formula  system  method  remark  absolute IR intensity A per cell (E-field perpendicular to the surface) [km/mol]
SiO2(101) (α-cristobalite, 4.9 single silanols/nm²)  band of the O-H stretch of hydrogen-bonded OH bonded to Si (the higher in wavenumber of 2 such; one mode per cell) at the reacting site after the step Hf-O-H* + GaMe3 → Hf-O-GaMe2* + CH4 (earlier: HfCl4 binds at O-H and loses Cl as HCl, then H2O replaces the grafted group's Cl with OH, releasing HCl (three times)), lateral cell size 1.6 nm²  DFT-PBEsol  not checked against measurements; the product may have lower forms  240